Calculated properties

HSE06 run on Tl2Mg3Cl8 [C2/m] finished: computed minimum vertical gap between the valence and conduction bands = 5.36 eV